First-principles data

3R-YCuO2, +2% biaxial strain in the (11-20) plane; vdW-DF3-opt1; energy relative to the unstrained cell: 8.970 meV/atom; mean in-plane stress, positive in tension: 5.069 GPa
Pb2Sb2O4BrCl (space group Amm2), +0.8% uniaxial strain along [001]; CHGNet 0.3.0 (machine-learned potential) (remark: doubtful: it relaxed to a cell whose proportions differ from the given one's by over 8%); energy relative to the unstrained cell: 0.084 meV/atom; uniaxial stress, positive in tension: 0.168 GPa